DFT results

With HSE06, we obtain for Ge_C in 4H-SiC (lattice site of multiplicity 2 and Wyckoff letter b, bonded to 4 Si, bond lengths averaging 1.88 Å) a ZPL position for electron capture by a center of charge +1 of 2.74 eV, a relaxation energy E_rel (electron capture, initial charge +1) of 0.32 eV, an average vibrational quantum for electron capture by a centre of charge +1 of 86 meV, a lower limit on the Huang–Rhys factor for electron capture by a center of charge +1 of 3.8, a classical barrier for nonradiative electron capture in the +1 charge state of 4.51 eV and a free-to-bound emission peak (radiative electron capture, initial q = +1) of 2.42 eV.